crystal, symmetry, system, lab value, functional, result
Ca3Al2P4, #15, -, "density 2.474 g/cm³ (monoclinic, 200 K, calculated from X-ray cell)", DFT (r2SCAN), lattice constant a 12.64 Å; lattice constant b 9.824 Å; lattice constant c 6.460 Å; density 2.468 g/cm³; mean distance to the nearest neighbour 2.526 Å; β of the conventional cell 90.36 °
Ca2Rh3Pt, #166, at 2.5 GPa, -, DFT (r2SCAN), lattice constant a 5.282 Å; lattice constant c 13.10 Å; density 9.193 g/cm³; mean distance to the nearest neighbour 2.797 Å; shortest distance from Pt to its first shell of neighbours 2.663 Å; longest distance from Pt to its first shell of neighbours 2.663 Å
Zr5Ru4Co, #123, -, -, DFT (r2SCAN), lattice constant a 3.254 Å; lattice constant c 16.09 Å; density 8.963 g/cm³; mean distance to the nearest neighbour 2.800 Å; shortest distance from Zr to its first shell of neighbours 2.767 Å; longest distance from Zr to its first shell of neighbours 3.254 Å
Y4ZnPdAu2Al8, #8, -, -, DFT (r2SCAN), lattice constant a 8.768 Å; lattice constant b 13.59 Å; lattice constant c 5.580 Å; density 6.183 g/cm³; mean distance to the nearest neighbour 2.711 Å; β of the conventional cell 113.2 °